amorphous SiO2 with 4.1 OH per nm², carrying the product of O-H* + Ru(tmm)(CO)3 → O-Ru(CO)3(tmm·H)*, reaction Ru(CO)3(tmm·H)* + H2 → RuH(CO)3(tmm·H)* + H* (with that H on an atom that held the fragment), 1.45 nm² cell, gas at 10 Pa by transition-state theory on rev-vdW-DF2//r2SCAN+rVV10 (remark: not checked against measurements; a by-product's leaving isn't counted; a product has no bond to the surface, and might desorb; one patch of a glass that a learned potential made; other bonds change too; the product can fall back, so it assumes a further step that takes 1 s; the slab has a lower form; with estimated vibrations) -> log₁₀ of the net reaction rate per surface site (s⁻¹) at 150 °C, side reactions ignored -12.2, log₁₀ of the net reaction rate per surface site (s⁻¹) at 250 °C, side reactions ignored -9.3, log₁₀ of the net reaction rate per surface site (s⁻¹) at 350 °C, side reactions ignored -8.5, log₁₀ of the net reaction rate per surface site (s⁻¹) at 450 °C, side reactions ignored -8.9
amorphous Al2O3 with 7.2 OH/nm², reaction [C2F3O2]* + MoO2Cl2 → Cl* + [C2F3O2]MoO2Cl* at a full inhibitor layer of CF3COOH (bound by CF3COOH + OH* → C2O2F3* + H2O; 3.6 per nm²), lateral cell area 1.11 nm², under 10 Pa of gas by transition-state theory on r2SCAN+rVV10 (remark: not checked against measurements; a chelated product may be lower; one patch of a glass that a learned potential made; other bonds change too; the product can fall back, so it assumes a further step that takes 1 s; the slab has a lower form; with estimated vibrations) -> log₁₀ of the net reaction rate per surface site (s⁻¹) at 250 °C, side reactions ignored -16.4, log₁₀ of the net reaction rate per surface site (s⁻¹) at 400 °C, side reactions ignored -15.8, log₁₀ of the net reaction rate per surface site (s⁻¹) at 550 °C, side reactions ignored -15.4
amorphous HfO2 with 6.7 OH/nm², reaction O-H* + HfCp2Cl2 → O-Hf(C5H5)2Cl* + HCl (HfCp2Cl2 = dichlorobis(cyclopentadienyl)hafnium) at a full inhibitor layer of acetylacetone (enol) (bound by Hacac + OH* → C5H7O2* + H2O; 3.3 per nm²), lateral cell area 1.19 nm², under 10 Pa of gas by transition-state theory on optB88-vdW//r2SCAN+rVV10 (remark: not checked against measurements; from a constrained structure, not a true saddle; one patch of a glass that a learned potential made; the final products' energy is unknown; with estimated vibrations) -> log₁₀ of the net reaction rate per surface site (s⁻¹) at 150 °C, side reactions ignored -32.5, log₁₀ of the net reaction rate per surface site (s⁻¹) at 250 °C, side reactions ignored -26.4, log₁₀ of the net reaction rate per surface site (s⁻¹) at 350 °C, side reactions ignored -22.2
amorphous Si3N4 with 4.3 NH2 and 4.3 NH per nm², reaction Mo(CO)6 → Mo(CO)5* + CO at a full inhibitor layer of acetylacetone (enol) (bound by Hacac + NH2* → C5H7O2* + NH3; 3.4 per nm²), 1.16 nm² cell, gas at 10 Pa by transition-state theory on HSE06-D3(BJ)//r2SCAN+rVV10 (remark: not checked against measurements; from a constrained structure, not a true saddle; its edge-sharing tetrahedra may be unusually reactive; one patch of a glass that a learned potential made; the final products' energy is unknown; the slab has a lower form; with estimated vibrations) -> log₁₀ of the net reaction rate per surface site (s⁻¹) at 150 °C, side reactions ignored -70.5, log₁₀ of the net reaction rate per surface site (s⁻¹) at 250 °C, side reactions ignored -57.1, log₁₀ of the net reaction rate per surface site (s⁻¹) at 350 °C, side reactions ignored -47.9
clean (110) facet of W, reaction Hf(NMe2)4 → C8H23HfN4* + H* (by C-H scission; Hf(NMe2)4 = tetrakis(dimethylamido)hafnium) at a full inhibitor layer of 1-hexyne (bound by BuCCH → C6H9* + ½ H2; 5.4 per nm²), lateral cell area 1.48 nm², under 10 Pa of gas by transition-state theory on optB88-vdW//r2SCAN+rVV10 (remark: not checked against measurements; from a constrained structure, not a true saddle; the final products' energy is unknown; with estimated vibrations) -> log₁₀ of the net reaction rate per surface site (s⁻¹) at 150 °C, side reactions ignored -56.1, log₁₀ of the net reaction rate per surface site (s⁻¹) at 250 °C, side reactions ignored -46.7, log₁₀ of the net reaction rate per surface site (s⁻¹) at 350 °C, side reactions ignored -40.2
clean (0001) facet of Ru, reaction Hf(MeCp)2Me(OMe) → C14H19HfO* + H* (by C-H scission; Hf(MeCp)2Me(OMe) = methoxo(methyl)bis(methylcyclopentadienyl)hafnium) at a full inhibitor layer of butanethiol (bound by BuSH → C4H9S* + ½ H2; 5.7 per nm²), lateral cell area 1.57 nm², under 10 Pa of gas by transition-state theory on r2SCAN+rVV10 (remark: not checked against measurements; a surface atom is drawn up, over an unknown barrier; from a constrained structure, not a true saddle; the final products' energy is unknown; the inhibitors move aside, over an unknown barrier; with estimated vibrations) -> log₁₀ of the net reaction rate per surface site (s⁻¹) at 150 °C, side reactions ignored -75.1, log₁₀ of the net reaction rate per surface site (s⁻¹) at 250 °C, side reactions ignored -61.6, log₁₀ of the net reaction rate per surface site (s⁻¹) at 350 °C, side reactions ignored -52.4
amorphous Ta2O5 with 4.7 OH/nm², reaction O-H* + HfCp2Me2 → O-Hf(C5H5)Me2* + CpH (HfCp2Me2 = bis(cyclopentadienyl)dimethylhafnium), lateral cell area 1.27 nm², under 10 Pa of gas by transition-state theory on HSE06-D3(BJ)//r2SCAN+rVV10 (remark: r2SCAN+rVV10 missed its lab check on sticking probabilities; one patch of a glass that a learned potential made; the slab has a lower form; with estimated vibrations) -> log₁₀ of the net reaction rate per surface site (s⁻¹) at 150 °C, side reactions ignored -4.6, log₁₀ of the net reaction rate per surface site (s⁻¹) at 250 °C, side reactions ignored -2.1, log₁₀ of the net reaction rate per surface site (s⁻¹) at 350 °C, side reactions ignored -2.0, log₁₀ of the net reaction rate per surface site (s⁻¹) at 450 °C, side reactions ignored -2.1
hydroxylated m-ZrO2(-111), bridging OH coverage 4.5 nm⁻², reaction Hacac → acac* + H* (by O-H scission; Hacac = acetylacetone (enol)), lateral cell area 1.33 nm², under 10 Pa of gas by transition-state theory on optB88-vdW//r2SCAN+rVV10 (remark: r2SCAN+rVV10 missed its lab check on sticking probabilities; a lower path may exist; the product can fall back, so it assumes a further step that takes 1 s) -> log₁₀ of the net reaction rate per surface site (s⁻¹) at 150 °C, side reactions ignored 3.4, log₁₀ of the net reaction rate per surface site (s⁻¹) at 250 °C, side reactions ignored 0.1, log₁₀ of the net reaction rate per surface site (s⁻¹) at 350 °C, side reactions ignored -2.2, log₁₀ of the net reaction rate per surface site (s⁻¹) at 450 °C, side reactions ignored -3.9